Calculated properties

crystal, case, method, remark, "mean ICOHP of the intact O–Hf back bonds before modification, for surface O bonded to 1 H of the added atoms [eV]", "⟨ICOHP⟩ of intact O–Hf backbonds, after modification, surface O with 1 added H [eV]"
initially clean monoclinic HfO2(-111) with 10.7 HBr per nm² adsorbed, A = 1.31 nm² per surface cell, r2SCAN+rVV10, "a rebuilt layer, which a real surface needn't reach; from a provisional projection", -4.36, -3.32